DFT-PBEsol predicts that AgPdZr in I4mm has a density of states within about 0.2 eV of the Fermi level of 0.475 states/eV per atom and a mean Fermi velocity of 4.466 10⁵ m/s.
AM05 predicts that AgPdSc2 in Fm-3m has a density of states within about 0.2 eV of the Fermi level of 0.787 states/eV per atom and a mean Fermi velocity of 4.843 10⁵ m/s.
r2SCAN+rVV10 gives Ag3BaY2 in P4/mmm a density of states within about 0.2 eV of the Fermi level of 0.665 states/eV per atom.
SOGGA predicts that a slab cut parallel to the (0001) plane of NiPd3 (slab thickness of about 9 Å) has a density of states within about 0.2 eV of the Fermi level of 1.916 states/eV per atom, a spin polarisation near the Fermi level of -62.21 % and a largest spin moment on one atom of 0.926 μB.
DFT-r2SCAN predicts that Ni3SbSn2(110) in Cmcm (thickness t = 11.8 Å) has a density of states within about 0.2 eV of the Fermi level of 0.548 states/eV per atom.
DFT (LDA) predicts that CGaTi3(101) in P4/mbm (thickness t = 11.8 Å) has a density of states within about 0.2 eV of the Fermi level of 0.899 states/eV per atom.
DFT-PBEsol predicts that AlMnPt in P63/mmc has a density of states within about 0.2 eV of the Fermi level of 0.566 states/eV per atom, a spin polarisation near the Fermi level of -36.65 % and a largest spin moment on one atom of 3.179 μB.
optB86b-vdW gives VMoAs4 in Cm a density of states within about 0.2 eV of the Fermi level of 0.541 states/eV per atom.
DFT-PBEsol gives Cu3Ti(10-10) in P63/mmc (thickness t = 9.2 Å) a density of states within about 0.2 eV of the Fermi level of 0.705 states/eV per atom.
DFT (LDA) predicts that Ga2S2Te in R-3m has a density of states within about 0.2 eV of the Fermi level of 0.247 states/eV per atom, a shear modulus (Hill average) of 19.82 GPa, a Young's modulus (Hill average) of 52.31 GPa, an elastic constant C11 of 129.0 GPa, an elastic constant C12 of 53.28 GPa and an elastic constant C13 of 24.87 GPa.
DFT-HSE06 predicts that AuCNb2(11-20) in R3m (thickness t = 6.2 Å) has a density of states within about 0.2 eV of the Fermi level of 0.362 states/eV per atom.
DFT (LDA) predicts that Mg2Au3Ag4 in C2/m has a density of states within about 0.2 eV of the Fermi level of 0.244 states/eV per atom.